Calculated properties

Task: estimate the hybrid DFT (HSE06) result for a native aluminum interstitial in kyanite (Al₂SiO₅) (remark: further charges may be stable).
Answer: transition level ε(+/3+) measured from the VBM 4.95 eV, transition level ε(+/3+) measured down from the CBM 2.77 eV, transition level ε(0/+) measured from the VBM 7.63 eV and transition level ε(0/+) measured down from the CBM 0.09 eV

Task: estimate the r2SCAN with HSE06 band edges result for substitutional antimony on the tellurium site in ScAlTeO₆ (space group P3̄1c) (remark: further charges may be stable).
Answer: transition level ε(-/0) measured from the VBM 1.33 eV and transition level ε(-/0) measured down from the CBM 3.96 eV

Task: estimate the DD-RSH-CAM result for a ruthenium vacancy in Hf₂RuPdBi₂ (space group I4̄2d).
Answer: transition level ε(+/2+) measured from the VBM 0.56 eV, transition level ε(+/2+) measured down from the CBM 0.01 eV, transition level ε(0/+) measured from the VBM 0.57 eV and transition level ε(0/+) measured down from the CBM 0.00 eV

Task: estimate the hybrid DFT (HSE06) result for the carbon–gallium complex (C_O–Ga_Si) in alpha-quartz silicon(IV) oxide (remark: C_O–Ga_Si can rearrange into a lower defect).
Answer: transition level ε(-/0) measured from the VBM 4.21 eV, transition level ε(-/0) measured down from the CBM 3.58 eV, transition level ε(2-/-) measured from the VBM 5.94 eV and transition level ε(2-/-) measured down from the CBM 1.84 eV